Computed values

hexagonal lanthanum oxide, N–H defect pair (N_O–H_i), q = -1, S = 1/2, O site with 6 La neighbors at an average distance of 2.73 Å, approximately C_3v symmetry; HSE06 (remark: this charge is never the stable one); total hydrogen spin population: 0.19 electrons; total lanthanum spin population: 0.41 electrons; total nitrogen spin population: 0.05 electrons; total oxygen spin population: 0.35 electrons